| Compound | Theory | Eckart tunneling factor at the highest transition state at 100 °C, quartet path | Eckart tunneling factor at the highest transition state at 200 °C, quartet path | Eckart tunneling factor at the highest transition state at 300 °C, quartet path | Eckart tunneling factor at the highest transition state at 400 °C, quartet path |
|---|---|---|---|---|---|
| gas-phase ligand exchange between Rh(CH$_{3}$)F$_{5}$ and Al(CH$_{3}$)$_{3}$ to form Rh(CH$_{3}$)$_{2}$F$_{4}$ and Al(CH$_{3}$)$_{2}$F | ωB97M-V//ωB97X-D3(BJ) | 1 | 1 | 1 | 1 |